With HSE06 hybrid DFT, we obtain for Cs2CuCl (space group Cmcm) a calculated bandgap of 0.0 eV.